{"compound": "amorphous HfO2 with 6.7 OH per nm²", "system": "surface O atom (bonded to Hf, and to Mo of the adsorbate; 0.8 Å below the adsorbate-free surface's top heavy atom) beside intact adsorbed MoF6, coverage 0.84 per nm²", "method": "r2SCAN on r2SCAN+rVV10 geometries", "remark": "one small patch, and a learned potential made the glass; partly dissociated, with a bond stretched by over 18%; a bond of the surface opens; less sure, as electrons probably drifted into a level that the hole pulls down", "final-state partial charge on O from Bader analysis, including the charge of the core hole [e]": -0.58}
{"compound": "α-cristobalite SiO₂(101) surface with 4.9 single silanol groups per nm²", "system": "surface O atom (bonded to H and Si, and to Zr of the adsorbate; level with the adsorbate-free surface's top heavy atom) beside the adsorbed product of the step O-Zr(NEtMe)3* + H2O → O-Zr(NEtMe)2(OH)* + HNEtMe (earlier: Zr(NEtMe)4 binds at O-H and loses NEtMe as HNEtMe), coverage 0.61 per nm²", "method": "r2SCAN on r2SCAN+rVV10 geometries", "remark": "the product may have lower forms", "Bader charge on O in the ground state [e]": -1.48, "final-state partial charge on O from Bader analysis, including the charge of the core hole [e]": -0.90}
{"compound": "amorphous Al2O3 with 7.2 OH per nm²", "system": "O atom (bonded to C, and to Al of the surface) of intact adsorbed acetic acid, coverage 0.90 per nm²", "method": "r2SCAN on r2SCAN+rVV10 geometries", "remark": "one small patch, and a learned potential made the glass; the surface is metastable, as it has a lower form", "Bader charge on O in the ground state [e]": -1.33, "final-state partial charge on O from Bader analysis, including the charge of the core hole [e]": -0.76, "adsorbate's uptake of Bader electrons in response to core ionisation (overstates the charge transfer)": 0.12}